{"formula": "ZnGeAs₂", "sg": "Pbam, #55", "case": "start: HSE06", "xc": "G0W0 from HSE06 with spin-orbit coupling", "G0W0 class margin [eV]": 0.41, "signed inversion gap at the G0W0 level (negative when bands are inverted) [eV]": 0.41}
{"formula": "Co₃Ge₄Si₃", "sg": "Im3̄m, #229", "case": "start: r²SCAN", "xc": "G0W0's levels and their symmetry (from r2SCAN, with HSE06's spin-orbit coupling)", "G0W0 class margin [eV]": 0.45, "signed inversion gap at the G0W0 level (negative when bands are inverted) [eV]": 0.45}
{"formula": "LiAlGe₇", "sg": "P4̄3m, #215", "case": "start: HSE06", "xc": "G0W0 from HSE06 with spin-orbit coupling", "G0W0 class margin [eV]": 0.51, "signed inversion gap at the G0W0 level (negative when bands are inverted) [eV]": 0.51}
{"formula": "LiAl₂NbN₄", "sg": "P2/m, #10", "case": "start: HSE06", "xc": "G0W0 from HSE06 with spin-orbit coupling", "G0W0 class margin [eV]": 0.51, "signed inversion gap at the G0W0 level (negative when bands are inverted) [eV]": 0.51}